Calculated properties

BLYP gives the V$_{\mathrm{Si}}$[0] defect (site 1 of 3) in orthorhombic Ge$_{3}$Si$_{3}$C$_{2}$ (No. 25) (32-atom cell, chemical potentials of the pure elements) (remark: doubtful: it includes the strain energy of another functional's geometry) a formation energy of -0.5 eV.

r2SCAN gives trigonal InGaAlAs$_{3}$ (11$\bar{2}$0) (No. 156) (10.3 Å thick layer) a VBM depth below vacuum of 5.3 eV.

PBEsol predicts that the N$_{\mathrm{i}}$[0] defect in tetragonal PdAl$_{5}$ (No. 140) (Al-rich limit, 48-atom supercell) has a formation energy of -1.4 eV.

PBEsol+SOC predicts that tetragonal Ti$_{2}$VO$_{6}$ (No. 136) has a largest on-site spin moment of 0.828 Bohr magnetons and a magnitude of the largest atomic orbital magnetic moment of 0.029 Bohr magnetons.

HSEsol predicts that trigonal Hg$_{2}$Zn$_{2}$SeTe$_{3}$ (11$\bar{2}$0) (No. 156) (6.6 Å thick layer) (remark: doubtful: it includes the strain energy of another functional's geometry) has a surface energy σ of 0.2 J/m².

PBEsol predicts that tetragonal MgZrN$_{2}$ (110) (No. 141) (14.1 Å thick layer) has a CBM depth below vacuum of 3.2 eV.

PBEsol gives a sheet of NbS$_{2}$ a work function Φ of 5.4 eV.

WC predicts that the (010) surface of BaMo2F8 (Immm) (8.3 Å film) (remark: not the ground state) has a magnetic moment of 0.5 μ_B/atom.

r2SCAN+rVV10 predicts that the Te$_{\mathrm{Bi}}$ defect in monoclinic IrAgBi$_{2}$O$_{8}$ (No. 10) (on 1 of 4 sublattice sites) has a DOS near E$_{F}$ (about ±0.4 eV) of 0.408 states/eV per atom.

HSE06 predicts that hexagonal HfZrPd$_{4}$In$_{2}$ (11$\bar{2}$0) (No. 187) (4.5 Å thick layer) (remark: doubtful: it includes the strain energy of another functional's geometry) has a surface energy σ of 1.4 J/m².

r2SCAN gives monoclinic CuAgCdSnSe$_{4}$ (No. 5) a calculated bandgap of 0.0 eV.

HSE06 predicts that the W$_{\mathrm{i}}$[0] defect in hexagonal W$_{2}$MoSe$_{2}$Te$_{4}$ (No. 187) (36-atom supercell) (remark: doubtful: the moment doesn't fit the electron count, so bands are partly filled on this k-mesh) has a calculated gap between the highest occupied and lowest unoccupied levels of 0.000 eV, a total spin moment m$_{s}$ of the cell of 1 Bohr magnetons and a largest on-site spin moment of 0.202 Bohr magnetons.

PBEsol gives orthorhombic FeCoPt$_{2}$ (110) (No. 47) (6.5 Å thick layer) a work function Φ of 5.2 eV.

PBEsol predicts that rhombohedral RhPt$_{4}$ (10$\bar{1}$1) (No. 166) (9.5 Å thick layer) has a work function Φ of 5.6 eV.

LDA gives tetragonal Li$_{2}$BaSiTe$_{4}$ (100) (No. 121) (3.7 Å thick layer) a VBM depth below vacuum of 5.4 eV.

LDA gives Nb substituting for W (site 3 of 3) in W3ReSe8 (Pmm2) (1 in 6) a DOS near E$_{F}$ (about ±0.4 eV) of 0.300 states/eV per atom.